Computed values

Calculations on corundum-type diindium trisulfide ((11-20) biaxial strain, ε = -1.5%) with DFT-PBEsol yield an ε_⊥ (normal to the (11-20) plane) of 1.524 %.
Calculations on InGaAs2 (space group P3m1, #156) ((11-20) biaxial strain, ε = -0.75%) with DFT-PBEsol yield an ε_⊥ (normal to the (11-20) plane) of 0.584 %.